Formula; Case; Theory; Remark; Segregation energy from an interstitial site in bulk TaN (negative if bound) (most stable site) [eV]
F in an interstitial site at the (10-12) twin boundary of WC-structured TaN; one solute atom per 0.69 nm²; PBEsol; not checked against measurements; -3.42